DFT results

* monoclinic wolframite scandium niobate: DFT-PBEsol average volume per atom 11.5 Å^3/atom
* Ge5Si3 in P3m1, -1.6% uniaxial strain along [11-20]: GFN1-xTB (tight binding) average volume per atom 23.2 Å^3/atom
* Zn3GeO4 in R3m, No. 160, -1% equibiaxial strain in (0001): rev-vdW-DF2 (remark: doubtful) direction-averaged hole mass m_h (harmonic mean) 3.464 m_e
* TiO2 in Fd-3m, +3% biaxial strain in the (001) plane, other dimensions held: DFT-PBE strain energy per atom 23.90 meV per atom, avg. in-plane stress (+ = tension) 5.083 GPa
* Hf5ZrN6 in P-6m2, at 4 GPa: DFT-PBEsol average volume per atom 11.3 Å^3/atom
* PtPdAuCd in P2/m, No. 10: SCAN (remark: doubtful: it includes the strain energy of another functional's geometry) ΔH_f -0.22 eV per atom
* WMoSe4 in P-6m2: DFT (LDA) ΔH_f -0.67 eV per atom
* CuSbCl4 in P2/m, No. 10: PBE+D3(BJ) average volume per atom 24.7 Å^3/atom
* NaLiTaVO6 in R3, No. 146: GLLB-SC CBM effective mass 2.98 m_e
* BaFe2SnO6 in P4/mmm, No. 123, at p = 1.5 GPa: DFT-r2SCAN calculated band-gap energy 0.00 eV
* InGaAl2N4 in P-42m, +1% biaxial strain in the (001) plane: PBE0 calculated direct gap E_g,dir 3.805 eV
* TiHfCN in P4/mmm, +2% biaxial strain in the (001) plane, other dimensions held: DFT-PBEsol near-Fermi-level density of states (DOS, window half-width ≈ 0.2 eV) 0.321 states/eV per atom, average Fermi velocity 6.282 10⁵ m/s
* TaGe in P63/mmc: DFT-PBE B_0 114 GPa
* H4MgCdO4 in C2/m, No. 12: LDA+U calculated direct gap E_g,dir 3.021 eV
* SnSiO4 in Pmma, No. 51: LAK (remark: doubtful: it includes the strain energy of another functional's geometry) ΔH_f -2.21 eV per atom
* Nb3Mo3Co7 in R3m, -2% uniaxial strain along [0001]: DFT (LDA) near-Fermi-level density of states (DOS, window half-width ≈ 0.4 eV) 1.157 states/eV per atom, strain energy per atom 7.298 meV per atom, tension-positive uniaxial stress -9.258 GPa
* ReNi2Zn in Pmmm: DFT-r2SCAN near-Fermi-level density of states (DOS, window half-width ≈ 0.2 eV) 0.760 states/eV per atom, average Fermi velocity 2.757 10⁵ m/s
* HgZnS2 in R3m, No. 160, +1% equibiaxial strain in (0001): Stillinger-Weber (force field) wavenumber of the lowest-lying optical phonon at the Brillouin zone centre (negative if imaginary) 76.54 cm-1
* WMo3Te8 in Pm, No. 6, -1.5% equibiaxial strain in (001): DFT-r2SCAN calculated band-gap energy 0.00 eV
* NaAgSe in P4/nmm, No. 129: DFT-PBE second-order elastic constant C33 58.49 GPa, second-order elastic constant C44 16.45 GPa, VRH Poisson's ratio 0.303, speed of sound (longitudinal, polycrystalline) 3.364 km/s, shear sound speed (polycrystalline) 1.788 km/s, Debye temperature from elastic constants 210.4 K
* Mn2PtPd5 in P4/mmm, No. 123: DFT-PBEsol average volume per atom 14.3 Å^3/atom
* GeCrTe3, sheet, +4% biaxial strain in its plane: revPBE magnetic moment per atom 0.60 μB per atom
* Ta3Nb3As2P4 in Cm, -2% biaxial strain in the (001) plane: DFT-PBE calculated band-gap energy 0.00 eV
* Cu2InGaO4 in P-3m1: DFT-PBE (remark: doubtful) static dielectric constant 10.4
* Sb4Se3Te3, sheet, +2.25% uniaxial strain along a shortest lattice vector: DFT-PBEsol EA 4.90 eV
* Cd2ZnS2Se in I-4m2, No. 119, +1% equibiaxial strain in (001): DFT-PBEsol calculated direct gap E_g,dir 0.960 eV
* Tl4Ga4SSe7 in Pm, No. 6, +1% equibiaxial strain in (001): rev-vdW-DF2 strain energy per atom 1.153 meV per atom, avg. in-plane stress (+ = tension) 0.690 GPa
* HfSn3O8 in Immm: DFT-PBE ΔH_f -2.05 eV per atom
* In7N2P3As2 in Imm2, No. 44: PW91 ΔH_f -0.08 eV per atom
* TiMoS4 in P-6m2, No. 187, +1.5% equibiaxial strain in (0001): GFN1-xTB (tight binding) (remark: doubtful: it relaxed to a cell whose proportions differ from the given one's by over 8%) strain energy per atom 4.747 meV per atom, avg. in-plane stress (+ = tension) 2.556 GPa
* W2S3Se in P3m1, No. 156, +1.2% equibiaxial strain in (0001): PBE+D3(BJ) (remark: doubtful) mean high-frequency relative permittivity 12.18, long-wavelength index of refraction (isotropic average) 3.490
* MgZr2N3Br in P4/mmm, No. 123: PET-OMAD-S (machine-learned potential) (remark: without LO-TO splitting) top zone-centre optical mode 651 cm-1